Compound & Space group & Case & Functional & Remark & Result \\
\hline
AlSc$_{3}$N$_{4}$ & P2$_{1}$/m & - & DFT (LDA) & - & calculated minimum direct energy gap 0.182 eV \\
CuCa$_{2}$O$_{2}$Cl$_{2}$ & I4/mmm & - & MS2 & - & density of states N(E) averaged over approximately E$_{F}$ ± 0.2 eV 0.109 states/eV per atom \\
AlCu$_{2}$ScO$_{4}$ & P$\bar{3}$m1 & - & DFT-PBEsol & - & effective mass of electrons 0.62 m0 \\
L12 AuAg$_{3}$ & Pm$\bar{3}$m & - & DFT-PBE & doubtful & Fermi velocity averaged over the Fermi surface 10.48 10⁵ m/s \\
cubic ZrO2 & Fm-3m & at 7.5 GPa & WC & - & effective mass of electrons 0.73 m0 \\
Pb2SeTe & P4mm & -0.5% uniaxial strain along [001] & DFT (LDA) & - & lowest zone-centre optic mode frequency (negative when imaginary) -29.98 cm⁻¹ \\
V$_{6}$AsN$_{2}$ & P312 & on the lattice of V6PN2 & PW91 & - & density of states N(E) averaged over approximately E$_{F}$ ± 0.2 eV 0.776 states/eV per atom \\
K2BiAsSnS6 & P3 & - & DFT (LDA) & - & formation energy -0.72 eV per atom \\